Calculated properties

AlN (wurtzite), B content 16.7% of cation sites, (0001) film at 0% biaxial strain, one quasi-random Al40B8N48 cell / DFT-PBEsol (remark: not checked against measurements) / a: 3.025 angstrom / c lattice parameter: 4.849 angstrom